Within a mean-field microkinetic model on rev-vdW-DF2 (worse than guessing on published processes), Ti₅Si₃ grown by thermal ALD on Si/Ti-terminated Ti₅Si₃(0001) with a Ti(N(CH₃)₂)4 → SiH₄ → H₂ cycle (doses: 10 Pa for 2 s then 100 Pa for 10 s then 100 Pa for 10 s, with 5 s purges) (remark: this model missed its lab check; the model has no sink for the precursor's carbon, so any that stays limits growth; no growth of Ti5Si3, with solid SiC favoured; that may be false, as this functional puts deposition too far uphill) is found to have a net Si growth per cycle (300 °C) of 0.00 atoms/nm², a net Ti growth per cycle (300 °C) of 0.00 atoms/nm², a net Si growth per cycle (400 °C) of 0.00 atoms/nm² and a net Ti growth per cycle (400 °C) of 0.00 atoms/nm².

Within a mean-field microkinetic model on optB88-vdW//rev-vdW-DF2 (worse than guessing on published processes), thermal TiSi₂ ALD (first pulse: TiI₄, second pulse: SiH₃N(CH₃)₂, substrate: Si-terminated TiSi₂(111), Strukturbericht C54) (doses: 10 Pa for 2 s then 100 Pa for 10 s, with 5 s purges) (remark: this model missed its lab check; some by-products' volatility is assumed; saturation is unsure, as dense layers rebuild the surface; no growth of TiSi2, with solid SiC favoured; that may be false, as this functional puts deposition too far uphill) is found to have a net Si growth per cycle (200 °C) of 0.0091 atoms/nm² and a net Ti growth per cycle (200 °C) of 0.00 atoms/nm².